Compound & System & Method & Remark & Rice-Wang change in the work of separation per solute atom (negative if embrittling) (solute on the Ta fracture surface) [eV] \\
\hline
Mo at the Ru(0001)/bcc Ta(110) coincidence interface & 0.76 nm² of interface per solute atom, supercell with 6:5 surface cells, rotation angle 19.5°, in-plane strains in Ta of 0.2% and -1.8% & DFT (PBEsol) & the same calculation in r2SCAN missed its lab check; an idealized interface, with no sites tried inside the Ta; the conductor would break within itself first & 1.73 \\